Computed values

formula; space group; theory; remark; net magnetization [μB/atom]
intermetallic FeIr₃; Pm-3m, cubic; vdW-DF-cx; not the ground state; 0.7